Calculated properties

When trigonal ordered CdSe0.5Te0.5 in P3m1, no. 156 is calculated with MACE-MPA-0 (machine-learned potential), the formation energy is -0.55 eV per atom.